First-principles data

formula & system & functional & remark & energy of the transition state less that on the clean surface, both relative to the gas [eV] \\
\hline
the reaction RhCl(PF3)2* + H* → Rh(PF3)2* + HCl* on Rh(211) precovered with 11.2 H per nm² & 1.78 nm² cell & RPBE//rev-vdW-DF2 & the clean surface was searched harder than the layer; only an estimate, as no saddle converged; a reactant or product has no intact minimum; the clean surface's value is doubtful & 1.15 \\
reaction IrCp(CO)2* → IrCp(CO)* + CO* on Ir(111) precovered with 5.6 CO per nm² & slab cell with a surface area of 1.61 nm² & RPBE//rev-vdW-DF2 & it binds differently on the clean surface & 2.19 \\